{"formula": "Si dangling bond with three C neighbors and an added O atom near the polar 4H-SiC/SiO2 interface in model 3", "case": "depth 0.7 Å in the 4H-SiC, SiO2 on Si-face (0001), interface 1", "xc": "r²SCAN", "remark": "one site in one model; a lower structure may be missing; the same calculation in HSE06 missed its lab check", "E(0/-1) − EV in terms of the 4H-SiC valence band edge [eV]": 0.37}